Simulation summary

According to harmonic transition-state theory on rev-vdW-DF2, the reaction AlH(acac)* → Al(acac)* + H* on Mo(110) (acac: acetylacetonate) (remark: this method missed its lab check on barriers; no saddle, as the path falls straight to the products) has a log10 of the forward rate constant in s⁻¹ (200 °C) of 11.7, a log10 of the forward rate constant in s⁻¹ (300 °C) of 11.9, a log10 of the forward rate constant in s⁻¹ (400 °C) of 12.0 and a log10 of the backward rate constant in s⁻¹ (300 °C, per site at unit coverages) of 9.3.
At the harmonic transition-state theory on r²SCAN+rVV10//rev-vdW-DF2 level, the CH(a) + O(a) → OH(a) + C(a) step at the rhodium (111) surface (remark: the same calculation in rev-vdW-DF2 missed its lab check on barriers; the slab's lower magnetic state isn't used) shows a log10 of the forward rate constant in s⁻¹ (200 °C, per site at unit coverages) of -6.1, a log10 of the forward rate constant in s⁻¹ (300 °C, per site at unit coverages) of -2.7, a log10 of the forward rate constant in s⁻¹ (400 °C, per site at unit coverages) of -0.3 and a log10 of the backward rate constant in s⁻¹ (300 °C, per site at unit coverages) of 0.9.
At the harmonic transition-state theory on r²SCAN+rVV10//rev-vdW-DF2 level, CH3CHC* → CH2CHC* + H* on the Mo/N-terminated β-Mo2N(001) surface (remark: the same calculation in rev-vdW-DF2 missed its lab check on barriers) shows a log10 of the forward rate constant in s⁻¹ (200 °C) of 5.4, a log10 of the forward rate constant in s⁻¹ (300 °C) of 6.7 and a log10 of the forward rate constant in s⁻¹ (400 °C) of 7.6.
At the harmonic transition-state theory on RPBE//rev-vdW-DF2 level, bond scission in adsorbed C2H4 to give 2 CH2* on Ru(0001) shows a log10 of the forward rate constant in s⁻¹ (200 °C) of 3.1, a log10 of the forward rate constant in s⁻¹ (300 °C) of 4.9, a log10 of the forward rate constant in s⁻¹ (400 °C) of 6.2, a log10 of the backward rate constant in s⁻¹ (300 °C, per site at unit coverages) of 3.2 and a log10 of the reaction probability per collision from the gas (300 °C) of -7.3.